Calculated properties

| Formula | Symmetry | Theory | Result |
|---|---|---|---|
| monoclinic Hf3C2N | No. 12 | PBEsol | lowest optical phonon at the zone centre (negative if imaginary) 122.3 cm⁻¹ |
| Zr3CN2 | I4/mmm | PET-MAD-S 1.6 (machine-learned potential) | lowest optical phonon at the zone centre (negative if imaginary) 151.5 cm⁻¹ |
| monoclinic MgCaO4 | No. 14 | MACE-MPA-0 (machine-learned potential) | lowest optical phonon at the zone centre (negative if imaginary) 120.3 cm⁻¹ |
| monoclinic GaIn5As6 | No. 8 | PET-OMat-S+D3(BJ) (machine-learned potential) | lowest optical phonon at the zone centre (negative if imaginary) 37.12 cm⁻¹ |
| orthorhombic Cu3Co | No. 63 | MACE-MPA-0 (machine-learned potential) | lowest optical phonon at the zone centre (negative if imaginary) 109.7 cm⁻¹ |
| monoclinic Ga3Te2Se | No. 8 | PET-OMat-S+D3(BJ) (machine-learned potential) | lowest optical phonon at the zone centre (negative if imaginary) 37.57 cm⁻¹ |
| trigonal Al2InP2As | No. 156 | PBEsol | lowest optical phonon at the zone centre (negative if imaginary) 53.32 cm⁻¹ |
| trigonal GaInSb2 | No. 156 | PET-MAD-S 1.6+D3(BJ) (machine-learned potential) | lowest optical phonon at the zone centre (negative if imaginary) 40.80 cm⁻¹ |
| monoclinic ZrHf3S5Se3 | No. 6 | PET-MAD-S 1.6+D3(BJ) (machine-learned potential) | lowest optical phonon at the zone centre (negative if imaginary) 50.10 cm⁻¹ |
| Pt2GeSi | Pmc21 | PET-MAD-S 1.6 (machine-learned potential) | lowest optical phonon at the zone centre (negative if imaginary) -32.46 cm⁻¹ |
| orthorhombic NbTaLi2O6 | No. 38 | PBE | lowest optical phonon at the zone centre (negative if imaginary) 72.91 cm⁻¹; mean electronic relative permittivity 3.301; long-wavelength refractive index (mean over directions) 1.817 |
| L12 PdNi3 | No. 221 | MEAM (force field) | lowest optical phonon at the zone centre (negative if imaginary) 170.2 cm⁻¹ |
| monoclinic Ni6Fe | No. 12 | EAM (force field) | lowest optical phonon at the zone centre (negative if imaginary) 124.6 cm⁻¹ |
| hexagonal SnCdPt2 | No. 187 | PET-OMAD-S (machine-learned potential) | lowest optical phonon at the zone centre (negative if imaginary) 102.6 cm⁻¹ |
| BiSb3Se2Te4 | Cm | PET-MAD-S 1.6+D3(BJ) (machine-learned potential) | lowest optical phonon at the zone centre (negative if imaginary) 40.96 cm⁻¹ |
| monoclinic MoWGe2Si2 | No. 12 | PET-OMat-S (machine-learned potential) | lowest optical phonon at the zone centre (negative if imaginary) 130.1 cm⁻¹ |
| monoclinic Ga9Ta2Zr | No. 12 | SevenNet-0 (machine-learned potential) | lowest optical phonon at the zone centre (negative if imaginary) 37.29 cm⁻¹ |
| rhombohedral ZnSiN2 | No. 160 | MACE-MPA-0 (machine-learned potential) | lowest optical phonon at the zone centre (negative if imaginary) 153.7 cm⁻¹ |
| tetragonal NiIrLaAs2 | No. 129 | MACE-MPA-0 (machine-learned potential) | lowest optical phonon at the zone centre (negative if imaginary) -48.36 cm⁻¹ |
| Fe2PtPd | P4/mmm | EAM (force field) | lowest optical phonon at the zone centre (negative if imaginary) 90.54 cm⁻¹ |
| TaNb3 | Fm-3m | PET-MAD-S 1.6 (machine-learned potential) | lowest optical phonon at the zone centre (negative if imaginary) 111.2 cm⁻¹ |
| PtPdNi2 | Pmmm | MACE-MPA-0 (machine-learned potential) | lowest optical phonon at the zone centre (negative if imaginary) 91.03 cm⁻¹ |
| Ti2Ni2GeSi | Pmn21 | MACE-MPA-0 (machine-learned potential) | lowest optical phonon at the zone centre (negative if imaginary) 102.5 cm⁻¹ |
| rhombohedral InBNP | No. 160 | PBE | lowest optical phonon at the zone centre (negative if imaginary) 141.5 cm⁻¹ |